[rev-vdW-DF2] reaction Sc(acac)3* → Sc(acac)2* + acac* on Al/Sc-terminated Al3Sc(111) precovered with 1.5 acac per nm², 2.03 nm² cell, acac: acetylacetonate (remark: the saddle has no imaginary mode on a rigid slab; DFT didn't follow the whole path): scandium-oxygen distance in the activated complex (bond being broken) = 3.29 Å, q_ads(TS), net Bader charge = -2.77 e, zero-point energy correction to the forward activation energy = -0.03 eV